DFT results

We ran r2SCAN+rVV10 on InMe3 adsorbed on bare bixbyite In2O3(111) (molecularly adsorbed at 0.56 per nm²) (remark: at best metastable, as a reacted form is lower in r2SCAN+rVV10) and found that its shortest adsorbate–surface C–In distance is 2.40 angstrom, its shortest adsorbate–surface In–O distance is 2.19 angstrom and its largest change in d(In–C) from the free to the adsorbed molecule is 0.294 angstrom. We ran r2SCAN+rVV10 on RuCp2 adsorbed on bare In0.5Ga0.5As(110) (coverage 0.69 per nm², intact) (remark: the alloy is an ordered stand-in) and found that its shortest adsorbate–surface C–In distance is 2.78 angstrom, its largest Δr(C–C) upon adsorption is 0.018 angstrom and its largest change in d(Ru–C) from the free to the adsorbed molecule is -0.014 angstrom.